| formula | case | method | remark | result |
|---|---|---|---|---|
| SiO2(0001) (α-quartz, bare, siloxane termination) | reaction H2 → H* + H* (dissociative adsorption), 1.44 nm² supercell | transition-state theory on HSE06-D3(BJ)//r2SCAN+rVV10 with a CCSD(T) cluster correction | r2SCAN+rVV10 missed its lab check on barriers; another bond may react more easily; may be largely strain | base-10 logarithm of the forward reaction rate (s⁻¹ per vacant site) for the gaseous reactant at 1 Torr and 100 °C -42.5; base-10 logarithm of the forward reaction rate (s⁻¹ per vacant site) for the gaseous reactant at 1 Torr and 200 °C -32.6; base-10 logarithm of the forward reaction rate (s⁻¹ per vacant site) for the gaseous reactant at 1 Torr and 300 °C -26.3; base-10 logarithm of the forward reaction rate (s⁻¹ per vacant site) for the gaseous reactant at 1 Torr and 400 °C -21.8 |
| Cl-terminated Si(100)-(2×1) (one Cl per dimer atom) | etch step Cl2(g) → Cl (on the site's neighbour Si) + Cl (on the site's own Si), with the surface's Si-Si parted (the first reaction of Cl2 near the Si-Si back bond of (*O)(*Si)(*SiCl)SiCl; O inserted in one of its back bonds), 1.18 nm² surface cell | transition-state theory on rev-vdW-DF2//r2SCAN+rVV10 | r2SCAN+rVV10 missed its lab check on barriers; another bond may react more easily | base-10 logarithm of the reaction rate in s⁻¹ per unoccupied site, starting from the gaseous reactant at 1 Torr and 25 °C -2.4; base-10 logarithm of the reaction rate in s⁻¹ per unoccupied site, starting from the gaseous reactant at 1 Torr and 250 °C -0.3; base-10 logarithm of the reaction rate in s⁻¹ per unoccupied site, starting from the gaseous reactant at 1 Torr and 600 °C 1.0; log10 of the forward rate constant (s⁻¹) at 25 °C, starting from the adsorbed reactant 4.2; log10 of the forward rate constant (s⁻¹) at 250 °C, starting from the adsorbed reactant 7.4 |
| Ge(111) whose outermost Ge atoms each hold one H | reaction Ge-H* + InMe3 → Ge-InMe2* + CH4 (ligand exchange on a hydrogen-ended surface), 1.25 nm² surface cell | transition-state theory on ωB97M-V//r2SCAN+rVV10 | not checked against measurements | log₁₀ of the rate of crossing the barrier from the gas, per free site, in s⁻¹, at p = 1 Torr and T = 100 °C -10.9; log₁₀ of the rate of crossing the barrier from the gas, per free site, in s⁻¹, at p = 1 Torr and T = 200 °C -8.6; log₁₀ of the rate of crossing the barrier from the gas, per free site, in s⁻¹, at p = 1 Torr and T = 300 °C -7.1; log₁₀ of the rate of crossing the barrier from the gas, per free site, in s⁻¹, at p = 1 Torr and T = 400 °C -6.0; base-10 logarithm of the rate constant (s⁻¹) at 100 °C, with the adsorbed state as the initial state -4.0; base-10 logarithm of the rate constant (s⁻¹) at 200 °C, with the adsorbed state as the initial state -0.6 |